First-principles data

Ac₂HfN₂S₂ (space group #139), -1.5% uniaxial strain parallel to [001]; r²SCAN; V/N: 19.9 Å³ per atom
InSbSSe₂ (space group #156); M05-2X; calculated minimum direct band gap: 2.870 eV; median optical excitation energy: 5.883 eV
skippenite (Bi₂Se₂Te) (space group #166); r2SCAN+D3(BJ); reciprocal of the direction-averaged inverse hole effective mass: 0.304 m_0; median optical excitation energy: 2.483 eV
ordered Mo₂Si₀.₅Ge₀.₅ (space group #26); r²SCAN; formation enthalpy: -0.01 eV atom⁻¹
Mn₆NiBi₂ (space group #189); PET-OMat-S (machine-learned potential) (remark: not the ground state); formation enthalpy: 0.35 eV atom⁻¹
HfZr₅C₆ (space group #12), +1.5% (100) biaxial strain; PET-OMAD-S (machine-learned potential); V/N: 12.9 Å³ per atom
RuNi₂Al₃ (space group #164), +0.75% (112̄0) biaxial strain; MACE-MPA-0 (machine-learned potential); E_strain: 1.408 meV/atom; average in-plane stress (σxx + σyy)/2 (tensile > 0): 2.335 GPa
AgAl₃P₂Se₂ (space group #115); HSE; calculated band gap Eg: 2.21 eV
TaMnNi2 (space group I4/mmm); PBEsol+DMFT; maximum dynamically screened moment of a d shell in the paramagnetic state: 1.767 μB; largest instantaneous d-shell moment m_inst: 2.496 μB
LuTeF (space group #63); vdW-DF; calculated band gap Eg: 1.49 eV
BeCdHgS₃ (space group #156); M06-2X; calculated band gap Eg: 4.28 eV
AlNb₂Mo (space group #123); PET-OMat-S (machine-learned potential); formation enthalpy: -0.16 eV atom⁻¹
Ti₂InN (space group #160); optPBE-vdW; V/N: 14.7 Å³ per atom
Pd₆Ge₂Si (space group #189); GGA-PBEsol; single-crystal elastic constant C33: 199.8 GPa; single-crystal elastic constant C44: 93.12 GPa; ν (Hill average): 0.366; polycrystalline P-wave velocity: 5.021 km s⁻¹; transverse sound velocity vt of the polycrystalline aggregate: 2.307 km s⁻¹; θD from the mean sound velocity: 318.1 K
Sc₃Co₂Al₄ (space group #174), AFM, alternating (0001) planes; optB86b-vdW; magnetic moment: 0.06 μB per atom
PbTiH₄ (space group #166); HSE; calculated band gap Eg: 0.00 eV